Within HSE06 with spin-orbit coupling, tantalum monophosphide (TaP) (space group I4₁md) is found to have a distance between the Fermi level and the nearest Weyl or Dirac point by HSE06 of 0.04 eV, a separation of the Weyl points nearest the Fermi level by HSE06 of 0.041 Å⁻¹, a least gap on a sphere around the nearest Weyl or Dirac point by HSE06 of 0.023 eV and a log10 of the conduction electrons per cm³ at 300 K by HSE06 of 19.6.